Computed values

crystal & symmetry & system & functional & E$_{vac}$ − E$_{F}$ [eV] \\
\hline
Hf$_{3}$N & R$\bar{3}$c, #167 & (11$\bar{2}$3) face & r2SCAN meta-GGA & 3.95 \\
ordered ScSb$_{0.5}$P$_{0.5}$ & P6$_{3}$/mmc, #194 & (10$\bar{1}$2) face & r2SCAN meta-GGA & 3.25 \\